{"formula": "rhombohedral Ag₃YTe₃", "sg": "R-3, no. 148", "case": "electron carriers", "xc": "HSE06 with spin–orbit coupling", "maximum power factor per unit relaxation time (PF/τ) at room temperature [×10¹⁰ W/(m K² s)]": 17, "maximum power factor per unit relaxation time (PF/τ) at 600 K [×10¹⁰ W/(m K² s)]": 34, "maximum power factor per unit relaxation time (PF/τ) at 900 K [×10¹⁰ W/(m K² s)]": 42}
{"formula": "monoclinic ZrPbTl₂Se₄", "sg": "C2/c, no. 15", "case": "holes in the valence band", "xc": "HSE06 with spin–orbit coupling", "(S²σ/τ)_max at room temperature subject to abs(S) ≥ 100 μV/K [×10¹⁰ W/(m K² s)]": 2.4, "(S²σ/τ)_max at T = 600 K subject to abs(S) ≥ 100 μV/K [×10¹⁰ W/(m K² s)]": 6.5, "(S²σ/τ)_max at T = 900 K subject to abs(S) ≥ 100 μV/K [×10¹⁰ W/(m K² s)]": 15}